Calculated properties

[DFT-r2SCAN] InP (indium phosphide) [F4̄3m], Li interstitial at the perfect screw dislocation, Burgers vector 1/2⟨110⟩, line along ⟨110⟩, core structure: glide set, reconstructed with a double period, one defect per 16.7 Å of line: nearest-neighbor distance of Li at the dislocation core, charge state +1 = 2.69 angstrom, Loewdin partial charge of the lithium atom at the dislocation core, for overall defect charge +1 = 0.76 e, distance r from the core center, most stable site, charge state +1 = 2.0 angstrom, Voronoi excess volume, before segregation, of its most favourable core site at charge +1 = 3.6 %
[DFT-r2SCAN] Si [Fd-3m], interstitial Li at the 30° Shockley partial, Burgers vector 1/6⟨112⟩, line along ⟨110⟩, glide plane (111), core structure: glide set, with its core atoms paired along the line, one defect per 15.4 Å of line: nearest-neighbor distance of Li at the dislocation core, charge state +1 = 2.67 angstrom, Loewdin partial charge of the lithium atom at the dislocation core, for overall defect charge +1 = 0.76 e, distance r from the core center, most stable site, charge state +1 = 1.1 angstrom, Voronoi excess volume, before segregation, of its most favourable core site at charge +1 = 3.1 %
[DFT-r2SCAN] C (carbon) [Fd3̄m], Li interstitial at the Lomer dislocation, Burgers vector 1/2⟨110⟩, line along ⟨110⟩, glide plane (001), core structure: 5/7 ring, one defect per 10.1 Å of line (remark: the crystal between the cell's cores is strongly sheared): nearest-neighbour distance of Li in the bulk, charge state +1 = 1.63 angstrom, Löwdin atomic charge on Li in the bulk (q = +1) = 0.83 e